First-principles data

DFT-r2SCAN gives Cu2Si (Cmmm) an imaginary part of the interband dielectric function at 3 eV of 14 and an imaginary part of the interband dielectric function at 5 eV of 7.1.

DFT-r2SCAN gives monoclinic LaPdCuSn2 (P21/m) a formation energy from the elements of -0.69 eV/atom.